Formula & Space group & System & Functional & Remark & Theoretical band gap [eV] & measured \\
\hline
VNbY2O8 & I-4m2 & (110) plane strained biaxially by +1% & LDA & - & 3.33 & - \\
TiGeSe & P4/nmm & in the unit cell of HfGeSe & HSE06 & - & 0.00 & - \\
Cu2AgSbS4 & I-42m & - & N12 & doubtful: the gap is so narrow that the bands may be crossed or inverted & 0.11 & - \\
ordered Ta0.5Nb0.5WCo4 & P3m1 & - & r2SCAN & - & 0.00 & - \\
AlB2N2P & Imm2 & - & mTASK & - & 0.00 & - \\
SnCu2Sr2Se5 & C2/m & - & PBEsol & - & 0.00 & - \\
brookite TiO2 & Pbca & +1.5% uniaxial strain along [100] & GFN1-xTB (tight binding) & - & 2.08 & unstrained TiO2 (brookite, Pbca): band gap = 3.1 eV \\
tetragonal strontium zirconium oxide & - & at 3 GPa & DD-r2SCANH & - & 6.11 & - \\
ordered In0.5Ga0.5P0.5Sb0.5 & Pmmm & - & HSE06 & - & 0.00 & - \\
InCu3AuCo & P3m1 & - & HSE06 & - & 0.00 & - \\
Ti4Sn3SrO12 & Amm2 & - & M06-SX & - & 2.81 & - \\
A-type yttrium(III) oxide & P-3m1 & -3.6% strain along [1-100], no Poisson relaxation & AM05 & - & 4.23 & unstrained Y2O3 (cubic, Ia-3): band gap = 5.6 eV \\
Co4Mn3Ge & P4/mmm & - & WC & - & 0.00 & - \\
CsLiZrF6 & P312 & - & HSE06 & - & 9.19 & - \\
Ge5S2SeTe2 & I4mm & - & LDA & - & 0.28 & - \\
AlCsS2 & C2/c & - & TASK & - & 5.67 & - \\